First-principles data

Calculations on L10 NiPd with PBEsol yield a theoretical density of 10.86 g cm⁻³, an average nearest-neighbor distance of 2.590 Å, an avg. distance from Ni to its 12 NNs of 2.615 Å and an avg. distance from Pd to its 12 NNs of 2.615 Å.